First-principles data

Formula; Space group; System; measured; Theory; Remark; Result
In4Al4As5Sb3; Cm, #8; S-for-As substitution (site 3 of 5), 1-in-10 replacement; -; r²SCAN; doubtful; ΔE_sub 0.00 eV
Ir3WO8; Immm, #71; -; -; r²SCAN; -; formation enthalpy -1.25 eV per atom
RhNbSe2Te2; Pm, #6; -; -; MVS; -; density of states within about 0.2 eV of the Fermi energy 0.115 states/eV per atom
KMnVF6; P312; (11-20) surface, 8.2 Å film; -; r²SCAN; doubtful; surface energy per unit area 0.47 J/m^2
(101)-oriented Zr2Ge surface; I4/mcm, #140; 10.4 Å thick layer; -; GGA-PBEsol; -; surface energy per unit area 2.05 J/m^2
Ag2ZnGeSe4; C2, #5; -; -; r²SCAN; -; effective mass of electrons 0.09 m_0
Sc2CuSe; P21/m, #11; Te-for-Se substitution, 1-in-8 replacement; -; r²SCAN; -; density of states within about 0.4 eV of the Fermi energy 0.675 states/eV per atom
Ba3SrAu4Sn4; C2/m, #12; -; -; GGA-PBEsol; -; density of states within about 0.4 eV of the Fermi energy 0.776 states/eV per atom
(110)-oriented TiTa2 surface; I4/mmm, #139; 11.6 Å thick layer; -; GGA-PBEsol; -; electron work function 4.76 eV
CoNi7Si2Ge2; Pm, #6; Al-for-Si substitution (next to 10 Ni), 1-in-4 replacement; -; r²SCAN; -; density of states within about 0.4 eV of the Fermi energy 0.465 states/eV per atom
VWTi2C4; C2/m, #12; -; -; r²SCAN; -; volume 9.9 Å^3/atom
PbCd3Se2Te2; Cm, #8; As-for-Te substitution (next to 4 Cd), 1-in-8 replacement; -; GGA-PBEsol; doubtful; "total spin magnetic moment of the cell 0.286 Bohr magnetons; max. atomic spin moment m_s 0.024 Bohr magnetons"
(010)-oriented SnSiGe2 surface; Pmc21, #26; hydrogen-terminated film, 21.3 Å thick; -; r²SCAN; -; conduction band minimum below the vacuum level 3.85 eV
TaSn4Se10; P-3m1, #164; -; -; r²SCAN+rVV10; doubtful: the cell's symmetry or starting geometry may have kept it from a lower structure; density of states within about 0.4 eV of the Fermi energy 0.202 states/eV per atom
NaLiC2N2; Pmc21, #26; -; -; PET-OMat-S+D3(BJ) (machine-learned potential); doubtful: it relaxed to a cell whose proportions differ from the given one's by over 8%; volume 18.6 Å^3/atom
(010)-oriented CuInS2 surface; Pna21, #33; 7.7 Å thick layer; CuInS2 (I-42d): ionisation energy = 5.05 eV; LDA; -; ionisation energy 5.40 eV
Nb2ZrVB3; Cm, #8; -; -; r²SCAN; -; "V–neighbour distance averaged over the 4 closest atoms 2.156 Å; Zr–neighbour distance averaged over the 4 closest atoms 2.378 Å"
(100)-oriented AgCd2AlS4 surface; I-42m, #121; 14.3 Å thick layer; -; HSE; -; calculated min. direct gap 2.323 eV
Ca2PbSnO6; P21/c; -; -; HSE; -; shortest interatomic distance 2.060 Å
Sc4AuGa3; Pmm2, #25; neutral Sc vacancy (next to 1 Au and 6 Ga), 32-atom supercell, referenced to the pure elements; -; PET-OMat-S (machine-learned potential); -; formation energy E_f 2.28 eV
(0001)-oriented VSn2 surface; P6222, #180; 4.9 Å thick layer; -; HSE; -; net magnetic moment μ 1.17 μB/atom
Mg4Sc5Au; P4/mmm, #123; neutral Mg vacancy (8-fold site), 40-atom supercell, referenced to the pure elements; -; SOGGA; doubtful: it includes the strain energy of another functional's geometry; formation energy E_f 2.01 eV
Sr2AgGa3; Fmmm, #69; Si-for-Ga substitution (site 1 of 2), 1-in-18 replacement; -; SevenNet-l3i5 (machine-learned potential); doubtful: it relaxed to a cell whose proportions differ from the given one's by over 8%; ΔE_sub 0.02 eV
MgIr2In; P4/mmm; neutral Ir-on-Mg antisite, 32-atom cell; -; r²SCAN+SOC; -; density of states within about 0.4 eV of the Fermi energy 0.378 states/eV per atom